First-principles data

| compound | symmetry | theory | specific heat at 300 K [J/(g K)] |
|---|---|---|---|
| BaNi4O8 | R-3m | r2SCAN+U | 0.465 |
| Cu4TiS4 | I-42m | DFT (r2SCAN) | 0.480 |